Calculated properties

| compound | space group | method | lattice constant a [Å] | lattice constant c [Å] | density [g/cm³] | mean distance to the nearest neighbour [Å] |
|---|---|---|---|---|---|---|
| Co3NiCu2 | P4mm | r2SCAN | 2.473 | 10.83 | 9.089 | 2.467 |